1. Ba2NiN2 in I4/mmm, (001) surface, 12.6 Å film: r2SCAN+rVV10 surface energy 0.7 J/m2
2. BiPd$_{14}$Zr in P4/mmm, no. 123: hybrid DFT (HSE06) N(E) within ~0.4 eV of E$_{F}$ 0.602 states/eV per atom
3. Cu2HgSnTe4 in I-42m, Mn substituting for Hg, 1 in 4: hybrid DFT (HSE06) (remark: doubtful: it includes the strain energy of another functional's geometry) substitution energy -0.8 eV
4. CoPTe in Pmn2$_{1}$, no. 31, (100) face, 9.0 Å thick: BEEF-vdW N(E) within ~0.2 eV of E$_{F}$ 0.581 states/eV per atom
5. VNb$_{2}$Se$_{4}$ in C2/m, no. 12, (010) face, 3.4 Å thick: hybrid DFT (HSE06) (remark: not the ground state) largest local spin magnetic moment μ$_{spin}$ 2.504 μ_B
6. orthorhombic yttrium indium oxide, (001) face, 10.9 Å thick: hybrid DFT (HSE06) ionisation energy 6.5 eV
7. Al$_{5}$NiPt$_{2}$Ru$_{2}$ in P4/mmm, no. 123: MACE-MPA-0 (machine-learned potential) elastic tensor component C$_{44}$ 98.64 GPa, isotropic Poisson ratio (VRH) 0.319, polycrystalline P-wave velocity 5.655 km/s, transverse sound velocity v$_{t}$ of the polycrystalline aggregate 2.917 km/s, elastic-constant Debye temperature T$_{D}$ 407.4 K
8. B11 AuTi, (100) face, 5.0 Å thick: DFT-PBEsol work function Φ 4.0 eV
9. ZnAuYLa in P4mm, no. 99, (110) face, 10.2 Å thick: DFT-PBEsol theoretical band-gap energy 0.0 eV
10. SrTeO$_{4}$ (strontium tellurate) in P2/c, no. 13, (010) face, 12.1 Å thick: BEEF-vdW electron affinity χ 4.2 eV
11. ZrBaN$_{2}$, (100)-oriented slab, thickness: approx. 10 Å: sX-LDA theoretical minimum direct band gap 1.704 eV
12. MgK$_{2}$GeS$_{4}$ in C2, no. 5, Si at the Ge position, substitution level 1/4: DD-r2SCANH theoretical largest eigenvalue gap in the neighborhood of the Fermi level 5.183 eV, theoretical occupied-unoccupied gap 5.183 eV
13. Al$_{2}$Co$_{3}$Ti$_{2}$ in R3m, no. 160, (11$\bar{2}$0) face, 5.5 Å thick: DFT (r2SCAN) (remark: doubtful) magnetization M 0.4 μB/atom
14. Al$_{2}$CO (aluminum monoxycarbide) in R$\bar{3}$m, no. 166, Sn at the Al position (next to 6 C), substitution level 1/16: TASK theoretical largest eigenvalue gap in the neighborhood of the Fermi level 1.967 eV, theoretical occupied-unoccupied gap 0.000 eV
15. Cd$_{3}$BeS$_{4}$ in I$\bar{4}$2m, no. 121, (100) face, 8.4 Å thick: HSEsol (remark: doubtful: it includes the strain energy of another functional's geometry) surface energy 1.2 J/m2
16. Sr$_{3}$Bi$_{2}$ (tristrontium dibismuthide) in P$\bar{3}$m1, no. 164, (11$\bar{2}$0) face, 14.1 Å thick: DFT (r2SCAN) theoretical minimum direct band gap 0.493 eV
17. Sn$_{2}$GaPd$_{9}$ in P4/mmm, no. 123, Zn at the Pd position (site 4 of 4), x_Zn = 11.1%: AM05 N(E) within ~0.4 eV of E$_{F}$ 0.285 states/eV per atom
18. A15 trimolybdenum silicide in Pm$\bar{3}$n, no. 223, Ni at the Si position, substitution level 1/8: DFT (r2SCAN) substitution energy 1.2 eV
19. HfTiN2 in I41/amd, neutral N vacancy, 32-atom cell, from the pure elements: OFR2 (remark: doubtful: it includes the strain energy of another functional's geometry) E$_{f}$ 3.5 eV
20. MnTi$_{2}$Te$_{6}$ in P$\bar{3}$m1, no. 164, neutral Mn antisite on the Ti site, 36-atom cell, chemical potentials of the pure elements: DFT (r2SCAN) (remark: doubtful: it includes the strain energy of another functional's geometry) E$_{f}$ 1.4 eV
21. W$_{2}$TaTi in F$\bar{4}$3m, no. 216, (110) face, 11.2 Å thick: r2SCAN+SOC theoretical band-gap energy 0.0 eV
22. ordered ScTe$_{0.5}$S$_{0.5}$ in P6$_{3}$/mmc, no. 194, (11$\bar{2}$0) face, 3.8 Å thick: DFT-PBEsol N(E) within ~0.4 eV of E$_{F}$ 0.760 states/eV per atom
23. Fe2Co2Ni in I4mm, (110) surface, 3.5 Å film: DFT (r2SCAN) N(E) within ~0.2 eV of E$_{F}$ 0.686 states/eV per atom, degree of spin polarisation around E$_{F}$ -58.07 %, largest local spin magnetic moment μ$_{spin}$ 3.208 μ_B
24. ZrCl (zirconium monochloride) in P$\bar{3}$m1, no. 164: r2SCAN+SOC N(E) within ~0.2 eV of E$_{F}$ 0.541 states/eV per atom, average band velocity magnitude at E$_{F}$ 2.468 10⁵ m/s